Computed values

tetragonal FrLi2Te2 in P4/nmm | HSE06 | calculated fundamental gap including spin–orbit effects 0.00 eV
hexagonal Pu2H3Se in P63/mmc | r2SCAN | calculated fundamental gap including spin–orbit effects 0.00 eV